Calculated properties

DFT (PBEsol) predicts that MnPt(CN)3 (C2/m) has a calculated direct band gap of 0.07 eV. HSE06 hybrid DFT predicts that MnSb<sub>2</sub> (No. 24) has a calculated direct band gap of 0.84 eV. HSE06 hybrid DFT predicts that NaSrIrH<sub>6</sub> (No. 216) has a calculated direct band gap of 4.75 eV. HSE06 hybrid DFT gives Ca<sub>3</sub>Al<sub>2</sub>As<sub>4</sub> (No. 15) a calculated direct band gap of 1.70 eV. HSE06 hybrid DFT gives AcTeI (P21/c) a calculated direct band gap of 2.66 eV. r2SCAN meta-GGA predicts that LiFeO<sub>2</sub> (No. 227) has a calculated direct band gap of 1.32 eV. r2SCAN meta-GGA predicts that Na<sub>14</sub>Mn<sub>2</sub>O<sub>9</sub> (No. 147) has a calculated direct band gap of 0.65 eV. r2SCAN+rVV10 predicts that Sr(HSO4)2·H2O (C2) has a calculated direct band gap of 6.52 eV. r2SCAN meta-GGA predicts that NaRhGeO<sub>4</sub> (No. 59) has a calculated direct band gap of 1.96 eV. DFT (PBEsol) gives AgTaO<sub>3</sub> (No. 148) a calculated direct band gap of 2.21 eV. HSE06 hybrid DFT gives NaY<sub>2</sub>CuSe<sub>4</sub> (No. 160) a calculated direct band gap of 2.50 eV. HSE06 hybrid DFT gives HBO<sub>2</sub> (No. 146) a calculated direct band gap of 9.07 eV. r2SCAN meta-GGA gives HgReF<sub>6</sub> (No. 83) a calculated direct band gap of 0.80 eV. DFT (PBE) predicts that RbSbF<sub>6</sub> (No. 12) has a calculated direct band gap of 5.30 eV. r2SCANh gives TlCl (Fm-3m) a calculated direct band gap of 3.24 eV and a density ρ of 5.95 g/cm3. As measured, TlCl (Fm-3m) has a density of 6.37 g/cm³ (NaCl structure). As measured, TlCl (CsCl structure, Pm-3m) has a smallest direct gap of 3.41 eV (4.2 K, X6+ to X6-). HSE06 hybrid DFT gives CsCuTe (No. 194) a calculated direct band gap of 1.49 eV.